Computed values

Compound	Space group	System	Theory	Remark	Result
SrAl2Ge2	P-3m1	-	PW91	-	DOS near E_F (about ±0.2 eV) 0.112 states/eV per atom
PbWS2Se2	P2/m	-	GGA-PBEsol	doubtful	DOS near E_F (about ±0.2 eV) 0.329 states/eV per atom
NiW	P4/mmm	+3.6% [100]/[001] shear strain	GGA-PBE	-	DOS near E_F (about ±0.2 eV) 0.958 states/eV per atom; strain energy 8.272 meV atom⁻¹; shearing stress 5.509 GPa
Hg2AsCl	P3m1	-	PBE+D3(BJ)	-	DOS near E_F (about ±0.2 eV) 0.290 states/eV per atom; average band velocity magnitude at E_F 6.479 10⁵ m/s
SnMo2CGe2	P3m1	-	rev-vdW-DF2	-	DOS near E_F (about ±0.2 eV) 0.773 states/eV per atom
WSiC2	P3m1	+4.5% [1-100]/[0001] shear strain	LAK	-	DOS near E_F (about ±0.2 eV) 0.308 states/eV per atom
Ba2InBi	Amm2	+1.2% [100]/[001] shear strain	DFT-LDA	-	DOS near E_F (about ±0.2 eV) 0.646 states/eV per atom; average band velocity magnitude at E_F 3.081 10⁵ m/s
cubic double perovskite strontium chromium rhenium oxide	-	-	SCAN	doubtful	DOS near E_F (about ±0.2 eV) 0.515 states/eV per atom
CsNS	Amm2	-	GGA-PBEsol	-	DOS near E_F (about ±0.2 eV) 0.852 states/eV per atom; average band velocity magnitude at E_F 3.182 10⁵ m/s
Cu6PbGa	Pmm2	-	GGA-PBE	-	DOS near E_F (about ±0.2 eV) 0.290 states/eV per atom
silicon carbide	P6_3/mmc	-1% uniaxial deformation along [11-20]	PW91	-	DOS near E_F (about ±0.2 eV) 0.115 states/eV per atom
CdMn3Te4	P-3m1	at 6 GPa	r²SCAN	-	DOS near E_F (about ±0.2 eV) 0.062 states/eV per atom; DOS spin polarization near E_F 46.84 %; maximum spin magnetic moment on a single atom 4.099 μB
silver subfluoride (Ag2F)	P-3m1	-	r²SCAN	-	DOS near E_F (about ±0.2 eV) 0.113 states/eV per atom
PdNiSi2	Pmn2_1	+2% uniaxial deformation along [001]	GGA-PBEsol	-	DOS near E_F (about ±0.2 eV) 0.262 states/eV per atom
CuO4I	I-42m	at the lattice parameters of AgO4I	PBE+D3(BJ)	doubtful	DOS near E_F (about ±0.2 eV) 0.223 states/eV per atom
Pt2GeSi	Pmc2_1	(001) in-plane biaxial strain of +2%	GGA-PBE	-	DOS near E_F (about ±0.2 eV) 0.274 states/eV per atom; strain energy 8.844 meV atom⁻¹; average in-plane stress (tensile positive) 4.122 GPa
TiNbGe2Si2	C2	(100) in-plane biaxial strain of -0.8%	GGA-PBE	-	DOS near E_F (about ±0.2 eV) 0.288 states/eV per atom; strain energy 2.154 meV atom⁻¹; average in-plane stress (tensile positive) -2.717 GPa
cubic Laves phase lanthanum dialuminide	-	at 3 GPa	DFT-LDA	-	DOS near E_F (about ±0.2 eV) 0.614 states/eV per atom
AgCu2AuSn2	I4mm	-	LAK	-	DOS near E_F (about ±0.2 eV) 0.298 states/eV per atom
LiMgAuSn	F-43m	-	r²SCAN+rVV10	-	DOS near E_F (about ±0.2 eV) 0.144 states/eV per atom
ScNi5	P6/mmm	-	DFT-LDA	-	DOS near E_F (about ±0.2 eV) 1.234 states/eV per atom; maximum spin magnetic moment on a single atom 0.000 μB
TiTa2W3	P2/m	(100) in-plane biaxial strain of +2.4%	DFT-LDA	-	DOS near E_F (about ±0.2 eV) 1.057 states/eV per atom
Ti2SSe3	-	two-dimensional structure	DFT-LDA	-	DOS near E_F (about ±0.2 eV) 0.267 states/eV per atom
TaWC2	P-6m2	-	WC	-	DOS near E_F (about ±0.2 eV) 0.388 states/eV per atom; average band velocity magnitude at E_F 6.457 10⁵ m/s